## regular Si-O bond near the interface of SiO2 on the polar faces of GaN, 1.3 Å into the amorphous SiO2 from interface 1, the Ga face, (0001), of GaN against SiO2, total charge 0, reaction: Si-O + HF → Si-F + H-O
HISS results
remark: one path at one site in one model; not checked against measurements
energy of the reaction-path starting point relative to the neutral site and HF at infinite separation: -0.58 eV
transition-state energy relative to the isolated neutral site and gas-phase HF: 1.37 eV
final-state energy relative to the isolated neutral site and gas-phase HF: -1.01 eV

## reaction NbOCl$_{2}$(g) → NbCl$_{2}$(g) + O(g)
CCSD(T)//ωB97X-D3(BJ) results
remark: not checked against measurements; some of this molecule's thresholds have a large triples correction
bond dissociation energy D_0: 7.45 eV

## bare Ru(0001) surface, reaction Me* + H* → CH4 (ligand's removal by adsorbed hydrogen; following CH4 → Me* + H*), lateral cell area of 1.01 nm²
r2SCAN+rVV10 results
transition-state Bader charge of the reacting C atom: -0.21 e
transition-state Bader charge of the reacting H atom: -0.04 e

## pristine Ir(111), Cl atom (in ClP; bonded to P) of reacted PCl3 (split into ClP (on Ir) and 2 × Cl (on Ir)), surface coverage 0.98 nm⁻²
r2SCAN ΔSCF on r2SCAN+rVV10 geometries results
remark: not checked against measurements; other products may be lower
Cl 2p3/2 binding energy plus the adsorbate-free surface's work function minus the 2p3/2 binding energy of Cl bonded to P in gaseous PCl$_{3}$: -1.98 eV
initial-state contribution to the chlorine 2p3/2 chemical shift from chlorine bonded to phosphorus in PCl$_{3}$ vapour, corrected by adding the adsorbate-free substrate's work function: 0.74 eV
electronic relaxation part of the work-function-corrected chlorine 2p3/2 XPS shift vs. Cl attached to P in PCl$_{3}$ vapour (Φ of the adsorbate-free surface added): -2.72 eV

## the gas-phase reaction Te(OiPr)2 → Te(OH)(OiPr) + propene
transition-state theory on CCSD(T)//PBE0-D3(BJ) results
remark: not checked against measurements
log10 of the high-pressure-limit rate constant in s⁻¹ at 200 °C: -12.5
log10 of the high-pressure-limit rate constant in s⁻¹ at 300 °C: -7.9
log10 of the high-pressure-limit rate constant in s⁻¹ at 400 °C: -4.6

## wurtzite AlN with Ca on 16.7% of the cation sites and Zr on 16.7% of the cation sites, (0001) film at +3% biaxial strain, one quasi-random Al32Ca8Zr8N48 cell
r2SCAN+rVV10 results
remark: this method missed its lab check
k$_{t}$^2: 23.1 %

## amorphous Ga2O3, O atom (bonded to 3 Ga at 1.92 to 2.03 Å), defect-free, quenched sample 2
LAK on r2SCAN geometries results
remark: such values missed their lab check; a learned potential made the glass
¹⁷O C_Q: 3.16 MHz

## Si(001)-2×1 with all other surface sites capped by H, band of the symmetric stretch of H bonded to B and Si (mixed with the antisymmetric stretch of H bonded to B and Si; one mode per cell) at the reacting site after the step B2H6(g) → BH3* + BH3(g) (at the two atoms of one dimer (bare Si and bare Ge)), A$_{cell}$ = 2.4 nm²
DFT-PBEsol results
remark: not checked against measurements; the product may have lower forms; rough, from few k-points
per-cell infrared absorption intensity summed over x and y in the surface plane: 200 km/mol

## non-crystalline InGaZnO$_{4}$ with 6.9 surface OH groups per square nanometer, (dimethylamino)trimethylsilane adsorbed, slab cell with a surface area of 1.16 nm²
transition-state theory on rev-vdW-DF2//r2SCAN+rVV10 results
remark: not checked against measurements; one patch of a glass that a learned potential made; the slab has a lower form
activation energy for molecular desorption from the Arrhenius equation at 250 °C: 0.79 eV
150 °C rate constant for desorption as the intact molecule, as log10(k/s⁻¹): 9.8
250 °C rate constant for desorption as the intact molecule, as log10(k/s⁻¹): 11.7
350 °C rate constant for desorption as the intact molecule, as log10(k/s⁻¹): 12.9

## O vacancy with added 2 H near the interface of SiO2 on the polar faces of 4H-SiC, 0.9 Å deep in amorphous SiO$_{2}$ measured from interface 1, SiO$_{2}$ on the (0001) Si face of 4H-SiC
hybrid DFT (HSE06) results
remark: one site in one model
total spin magnetization in charge state 0: 0.00 μ_B

## gaseous Si(CH2SiMe3)Cl3⁻, doublet, anion of: trichloro(trimethylsilylmethyl)silane
ωB97X-D3(BJ) results
zero point energy (ZPE): 3.905 eV

## zinc blende Al$_{0.75}$Sc$_{0.25}$N co-doped with 2.08% Ca and 2.08% Zr on the cation sites, fully relaxed, single Al$_{34}$Sc$_{12}$ZrCaN$_{48}$ SQS
r2SCAN+rVV10 results
average effective coordination number of Al: 4.0
average first-shell bond length of Al: 1.910 Å
average effective coordination number of Sc: 4.0
average first-shell bond length of Sc: 2.068 Å
average effective coordination number of Ca: 4.0
average first-shell bond length of Ca: 2.229 Å

## adsorbed H on the (2×1)-reconstructed Ge(100) surface with each dimer atom capped by one Cl, coverage of 0.78 nm⁻²
RPBE-D3//r2SCAN+rVV10 results
remark: not checked against measurements; distant slab atoms move, so it may depend on the cell's size; a bond of the surface opens
adsorption energy (negative if bound): -1.42 eV
adsorption energy with respect to 1/2 H$_{2}$(g): 0.87 eV

## 4H-SiC, $\mathrm{C_{i}}$, 4H polytype, charge +1, spin 1/2, about C1 symmetry, nucleus: Si with 4 C at 1.83 to 1.88 Å, 2.58 Å from the atom with the most spin, mean of 2 alike
PBEsol on HSE06 geometries results
net unpaired spin inside the atomic Voronoi polyhedron: 0.036 electrons

## gaseous Mn(CO)4⁺, quintet, cation of: tetracarbonylmanganese
B2GP-PLYP-D3(BJ)//ωB97X-D3(BJ) results
remark: a ground state's spin is unsure
ΔE$_{elec}$(triplet − quintet): -0.06 eV

## wurtzite GaN with Lu on 8.33% of the cation sites, (0001) film at +2% biaxial strain, one quasi-random Ga44Lu4N48 cell, lowest unconstrained path found for polarization reversal in 48 formula units
DFT (LDA) results
remark: not checked against measurements
ferroelectric switching energy barrier: 98.1 meV per formula unit